orthorhombic silicon monotelluride (SiTe) [Cmcm] | optB86b-vdW | heat of formation: 0.0 eV per atom
orthorhombic YTaB₄ (yttrium tantalum boride) [Pbam] | r²SCAN | modulus of elasticity in shear: 188 GPa | Young's modulus: 438 GPa
orthorhombic ZnFeGaO₄ (zinc iron gallium oxide) [Imma] | r²SCAN | density: 5.75 g cm⁻³ | energy relative to competing phases: 27 meV atom⁻¹ | cohesive energy (E_coh): 4.72 eV per atom
monoclinic RbGdPdO₃ (rubidium gadolinium palladium oxide) [C2/m] | r2SCAN+rVV10 | average volume per atom: 16 Å^3/atom